DFT results

r2SCAN run on Y2MgGa9 in P4/mmm finished: Y 4d partial density of states at the Fermi level per eV per Y atom = 0.45, Ga 4s partial density of states at the Fermi level per eV per Ga atom = 0.10, Ga 4p partial density of states at the Fermi level per eV per Ga atom = 0.29
r2SCAN run on ZrCo4Zn in No. 216 finished: Zr 4d partial density of states at the Fermi level per eV per Zr atom = 0.53, Co 3d partial density of states at the Fermi level per eV per Co atom = 1.42, Zn 3d partial density of states at the Fermi level per eV per Zn atom = 0.012
r2SCAN run on Ti4Ga5Al in No. 83 finished: Ti 3d partial density of states at the Fermi level per eV per Ti atom = 1.05, Ga 4s partial density of states at the Fermi level per eV per Ga atom = 0.021, Ga 4p partial density of states at the Fermi level per eV per Ga atom = 0.14, Al 3p partial density of states at the Fermi level per eV per Al atom = 0.19
r2SCAN run on Sr2Pt4AgGe3 in P-4m2 finished: Sr 4d partial density of states at the Fermi level per eV per Sr atom = 0.37, Pt 5d partial density of states at the Fermi level per eV per Pt atom = 0.35, Ag 4d partial density of states at the Fermi level per eV per Ag atom = 0.075, Ge 4s partial density of states at the Fermi level per eV per Ge atom = 0.055, Ge 4p partial density of states at the Fermi level per eV per Ge atom = 0.53
r2SCAN run on FePt2 in No. 63 finished: Fe 3d partial density of states at the Fermi level per eV per Fe atom = 0.62, Pt 5d partial density of states at the Fermi level per eV per Pt atom = 0.34
r2SCAN run on La2Pd3Ga4Sn in No. 115 finished: Sn 5p partial density of states at the Fermi level per eV per Sn atom = 0.22
r2SCAN run on CrFe5Pt6 in No. 65 finished: Cr 3d partial density of states at the Fermi level per eV per Cr atom = 0.84, Fe 3d partial density of states at the Fermi level per eV per Fe atom = 0.79, Pt 5d partial density of states at the Fermi level per eV per Pt atom = 0.25
r2SCAN run on LaRh6Ge4 in P-6m2 finished: La 5d partial density of states at the Fermi level per eV per La atom = 0.32, La 4f partial density of states at the Fermi level per eV per La atom = 0.044, Rh 4d partial density of states at the Fermi level per eV per Rh atom = 0.42, Ge 4s partial density of states at the Fermi level per eV per Ge atom = 0.045, Ge 4p partial density of states at the Fermi level per eV per Ge atom = 0.14
r2SCAN run on Sc2TiPtN in No. 123 finished: Sc 3d partial density of states at the Fermi level per eV per Sc atom = 0.44, Ti 3d partial density of states at the Fermi level per eV per Ti atom = 0.88, Pt 5d partial density of states at the Fermi level per eV per Pt atom = 0.23, N 2p partial density of states at the Fermi level per eV per N atom = 0.042
r2SCAN run on Mg3Rh4Si in No. 166 finished: Rh 4d partial density of states at the Fermi level per eV per Rh atom = 0.37, Si 3p partial density of states at the Fermi level per eV per Si atom = 0.22
r2SCAN run on Nb3Mo2Rh in No. 123 finished: Nb 4d partial density of states at the Fermi level per eV per Nb atom = 0.43, Mo 4d partial density of states at the Fermi level per eV per Mo atom = 0.56, Rh 4d partial density of states at the Fermi level per eV per Rh atom = 0.51
r2SCAN run on DyCoGe in No. 62 finished: Dy 5d partial density of states at the Fermi level per eV per Dy atom = 0.41, Co 3d partial density of states at the Fermi level per eV per Co atom = 0.60, Ge 4s partial density of states at the Fermi level per eV per Ge atom = 0.017, Ge 4p partial density of states at the Fermi level per eV per Ge atom = 0.24
r2SCAN run on MgCoAs in No. 62 finished: Co 3d partial density of states at the Fermi level per eV per Co atom = 0.91, As 4s partial density of states at the Fermi level per eV per As atom = 0.025, As 4p partial density of states at the Fermi level per eV per As atom = 0.29
r2SCAN run on MgGa2 in No. 191 finished: Ga 4s partial density of states at the Fermi level per eV per Ga atom = 0.094, Ga 4p partial density of states at the Fermi level per eV per Ga atom = 0.31
r2SCAN run on Sc2TiIn3 in No. 65 finished: Sc 3d partial density of states at the Fermi level per eV per Sc atom = 0.62, Ti 3d partial density of states at the Fermi level per eV per Ti atom = 0.72, In 5s partial density of states at the Fermi level per eV per In atom = 0.020, In 5p partial density of states at the Fermi level per eV per In atom = 0.14
r2SCAN run on Ti13In3 in Amm2 finished: Ti 3d partial density of states at the Fermi level per eV per Ti atom = 0.74, In 5s partial density of states at the Fermi level per eV per In atom = 0.022, In 5p partial density of states at the Fermi level per eV per In atom = 0.28